Computed values

Within r2SCAN+D3(BJ)-ATM, an antimony-for-tellurium substitution (site 1 of 4) in HgCd6Se3Te4 (Imm2, orthorhombic) (1 out of 8) is found to have a theoretical gap between filled and empty levels of 0.000 eV.

Within HSE, the (100) surface of RuNi4Al5 intermetallic (C2/m, monoclinic) (11.8 Å thick film) is found to have a density of states within about 0.2 eV of the Fermi level of 0.281 states/eV per atom.

SrPt2CuGa (I-4m2) was studied in SevenNet-0 (machine-learned potential), where its lowest optical phonon at the zone centre (negative if imaginary) equals 42.68 cm⁻¹.

Within HSE, a phosphorus-for-selenium substitution in YSeF (P63/mmc, hexagonal) (1 out of 8) (remark: doubtful: a missing or small moment may come from starting with too little spin, or none) is found to have a theoretical widest gap near the Fermi level of 2.074 eV.